Q: What does detailed balance with unit sticking on RPBE//rev-vdW-DF2 give for AlCl2I adsorbed on the Al/Cu-terminated (101) surface of θ-CuAl2 (remark: the same calculation in rev-vdW-DF2 missed its lab check on binding energies)?
A: The log10 of the desorption rate constant in s⁻¹ at 200 °C is 8.7, the log10 of the desorption rate constant in s⁻¹ at 300 °C is 10.1 and the log10 of the desorption rate constant in s⁻¹ at 400 °C is 11.0.

Q: What does r2SCAN meta-GGA give for a Ga atom (bonded to 4 O; 3.45 Å from the defect) at an O vacancy holding one H (charge +1; as H on metal; the missing O was bonded to 2 In and 2 Ga; nearest metals Ga at 1.8 Å, Ga at 2.6 Å, In at 2.7 Å, Ga at 3.5 Å and Ga at 3.5 Å) in amorphous indium-gallium oxide (2:1 In:Ga) (remark: not checked against measurements; a learned potential made the glass; includes a lasting rearrangement of the glass; without the cell's charged background, about 0.2 eV higher per unit of positive charge; with the core hole its sign may differ)?
A: The initial-state gallium 1s core-electron binding energy minus its mean value in the film without defects is -0.17 eV and the Ga 1s binding energy shift without final-state effects, relative to the same atom in the absence of the defect is -0.07 eV.

Q: What does transition-state theory on RPBE with PBEsol's prefactor give for an individual Al adatom at the Pd(111) B-step with triangular microfacets (remark: the same calculation in r2SCAN+rVV10 missed its lab check on barriers; the adatom is metastable, as it's lower once it enters or rearranges the surface; the slab's magnetism may be an artefact)?
A: The jump rate per path over the step edge to the lower terrace at 25 °C is 2000 s⁻¹, the jump rate per path over the step edge to the lower terrace at 100 °C is 150000 s⁻¹, the jump rate per path over the step edge to the lower terrace at 250 °C is 2.1e+07 s⁻¹ and the jump rate per path over the step edge to the lower terrace at 400 °C is 3.3e+08 s⁻¹.

Q: What does HSE06 on r²SCAN+rVV10 geometries give for Al/H co-substituted tetragonal Hf0.5Zr0.5O2 of space group P42/nmc, with Al on 3.12% of cation sites and H on 1.56% of anion sites (zero pressure, one Zr16Hf15AlO63H SQS) (remark: not checked against measurements)?
A: The computed band gap (counting any defect levels) is 5.86 eV.

Task: estimate the r2SCAN meta-GGA result for an O atom (bonded to 2 In and 2 Zn; 3.23 Å from the defect) at an O vacancy (charge +2; the missing O was bonded to 2 In and 2 Zn; nearest metals Zn at 2.1 Å, Zn at 2.5 Å, In at 2.5 Å, Zn at 2.9 Å and In at 2.9 Å) in amorphous In-Zn oxide (In:Zn = 1:3) (remark: such values missed their lab check; a learned potential made the glass; includes a lasting rearrangement of the glass).
Answer: electric quadrupole coupling constant C_Q of the O-17 nucleus 1.38 MHz and quadrupolar asymmetry parameter ηQ 0.23

Task: estimate the binary-encounter-Bethe (BEB) theory on G0W0 levels//ωB97X-D3(BJ) result for gaseous 1,4-C6H4F2 (name: 1,4-difluorobenzene) (remark: not checked against measurements).
Answer: rate coefficient for ionization by electron impact (Maxwell–Boltzmann distribution, k_BT_e = 2 eV) 3.1e-16 m³/s, rate coefficient for ionization by electron impact (Maxwell–Boltzmann distribution, k_BT_e = 3 eV) 2.4e-15 m³/s, rate coefficient for ionization by electron impact (Maxwell–Boltzmann distribution, k_BT_e = 5 eV) 1.6e-14 m³/s and rate coefficient for ionization by electron impact (Maxwell–Boltzmann distribution, k_BT_e = 10 eV) 8.7e-14 m³/s

Task: estimate the rev-vdW-DF2 result for the reaction H2* → 2 H* on Al-terminated RuAl(100) precovered with 7.4 CH3 per nm² (1.07 nm² cell) (remark: not checked against measurements; a stray imaginary mode, so a lower structure may lie near).
Answer: ΔE_rxn (species adsorbed separately) -0.71 eV

Task: estimate the PBE0-D3(BJ)/SMD//B3LYP-D4 result for the aqueous cleavage of the Si-O bond of SiH(CH3)2-OSiH3 (a cluster model of a silylated oxide or low-k film) by water (3 further explicit waters, in pure water, direct path with no adduct) (remark: this method missed its lab check).
Answer: ΔG of the reactant complex vs. separated reactants (25 °C) 21.3 kJ/mol, Gibbs free energy of the transition state (Si–O formation, Si–O cleavage and 4 H transfers) relative to the separated reactants at 25 °C 114.6 kJ/mol and product-complex free energy at 25 °C, referenced to the free reactants 25.4 kJ/mol

Q: What does DFT (PBEsol) give for a random distribution of Rh on the Al sublattice of cubic Al3Sc (Pm-3m, #221) (4% of Al sites, equivalent to 2.9 per 100 total lattice sites)?
A: The mass density is 3.33 g/cm3 and the relative volume difference from the pristine crystal with the same number of sites (uncertain by 0.5 percentage points or more) is -0.9 %.

Q: What does detailed balance with unit sticking on r²SCAN+rVV10//rev-vdW-DF2 give for TiCl4 adsorbed on Si/Ti-terminated Ti5Si3(0001) (remark: the same calculation in rev-vdW-DF2 missed its lab check on binding energies; run without spin, with rev-vdW-DF2's change with spin added; the program warned about an electronic state)?
A: The log10 of the desorption rate constant in s⁻¹ at 200 °C is -13.4, the log10 of the desorption rate constant in s⁻¹ at 300 °C is -8.1 and the log10 of the desorption rate constant in s⁻¹ at 400 °C is -4.5.

Q: What does HSE06 + one-dimensional multiphonon theory give for O on N's site in wurtzite AlN (P63mc) (net spin 0 μB at charge +1 and 1 μB at charge 0) (remark: one charge is never the lowest (negative U); from an extrapolated curve; such values missed their lab check badly, and real capture can be far faster)?
A: The electron capture cross section by direct multiphonon emission at 300 K for the defect in charge state +1 is 1.2e-14 cm², the electron capture cross section by direct multiphonon emission at 150 K for the defect in charge state +1 is 4.3e-15 cm², the electron capture cross section by direct multiphonon emission at 450 K for the defect in charge state +1 is 2.8e-14 cm², the nonradiative electron capture coefficient at 300 K, direct multiphonon emission, for a center initially in charge state +1 is 2.6e-07 cm³/s and the activation energy of the electron capture cross-section near 300 K, charge state +1 is 0.06 eV.

Q: What does r²SCAN on r²SCAN+rVV10 geometries give for 2H-MoTe2:Re (P63/mmc, [Re] = 2.6×10²⁰ cm⁻³, 2% of Mo sites) (no SOC, bulk layered, periodic neutral dopants at the undoped r2SCAN+rVV10 lattice constants, mm2 site) (remark: not checked against measurements; another form is close in energy, and other methods may prefer it)?
A: The host-core-aligned shift of the valence band maximum (VBM) with doping is -0.011 eV, the fraction of spectral weight preserved at the valence band edge is 99 %, the rhenium character of the valence band edge is 1.6 %, the VBM exchange splitting ΔEex (minority − majority) is 0.015 eV, the CBM energy of the doped crystal relative to the pristine CBM, after alignment at the host cores is -0.003 eV and the spectral weight PKm(k) of the conduction band edge state is 94 %.

Task: estimate the rev-vdW-DF2 result for a subsurface H interstitial at the Rh(211) stepped surface (H coverage 15.5 atoms/nm² (11 per cell), most weakly bound atom at its most stable subsurface site within 2.15 Å of the surface, the rest staying adsorbed).
Answer: largest H-induced displacement of a host atom (all H atoms in the cell combined) 0.12 angstrom and host deformation energy E_def (per cell, all H atoms combined) 0.34 eV

Q: What does PBEsol ΔSCF on r²SCAN+rVV10 geometries give for a C atom (bonded to H and 2 C, and to Mo of the surface; C-C 1.43 to 1.46 Å, C-surface Mo 2.21 Å; one of 2 alike) of intact adsorbed benzaldehyde on bare Mo(110) (coverage 0.89 per nm²) (remark: not checked against measurements)?
A: The core-level C 1s binding-energy shift (relative to C bonded to H and 2 C in gaseous benzaldehyde, C-C 1.38 to 1.39 Å, after adding the adsorbate-free surface's work function) is -1.98 eV.

Task: estimate the rev-vdW-DF2 result for the band of the O-H stretch of hydrogen-bonded OH bonded to Ga (one mode per cell) at the reacting site after the step O-SnMe3* + H2O → O-SnMe2(OH)* + CH4 (earlier: SnMe4 binds at O-H and loses Me as CH4) on a-InGaZnO4 surface at a coverage of 6.9 OH/nm² (1.2 nm² supercell) (remark: one small patch, and a learned potential made the glass; the product may have lower forms).
Answer: d_avg of the bonds involved in the stretching mode 0.992 angstrom

Task: estimate the LAK on r²SCAN geometries result for a Zn atom (bonded to 4 O; 3.15 Å from the defect) at an O vacancy (charge +2; the missing O was bonded to 2 Ga and 1 Zn; nearest metals Zn at 1.6 Å, Ga at 2.2 Å, Ga at 2.6 Å, Zn at 3.2 Å and Ga at 3.3 Å) in amorphous Ga-Zn oxide (Ga:Zn = 1:1) (remark: such values missed their lab check; a learned potential made the glass; includes a lasting rearrangement of the glass).
Answer: C_Q (e²qQ/h) of ⁶⁷Zn 42.2 MHz